Computed values

compound  space group  theory  remark  E − E(Pmm2 ordering) [meV/atom]
Ba₂HfTiO₆  Fm3̄m  PET-MAD-S 1.6 (machine-learned potential)  doubtful: the cells may differ in a second way, such as a distortion that only some of them made, so their differences needn't come from the stated change  -3.304
Pb₂ZrSnO₆  I4mm  HSEsol  doubtful: it includes the strain energy of another functional's geometry  -12.75